[transition-state theory on r2SCAN+rVV10 (no better than guessing on published processes)] clean W(110) vs. amorphous SiO2 with 4.1 OH/nm², initial uptake of HfCl4 after the inhibitor p-toluidine (100 Pa; a layer with a one-molecule gap in each cell wherever it stays), precursor at 10 Pa (remark: this method missed its lab check on sticking probabilities; first steps on ideal surfaces, not a film's selectivity; one patch of a glass that a learned potential made; the slab has a lower form; this approach missed its lab check on selectivity; uptake on W(110) may be too high): decadic logarithm of the uptake rate ratio r(W(110))/r(SiO2) at 150 °C = 0.0, decadic logarithm of the uptake rate ratio r(W(110))/r(SiO2) at 250 °C = 0.0, decadic logarithm of the uptake rate ratio r(W(110))/r(SiO2) at 350 °C = 0.0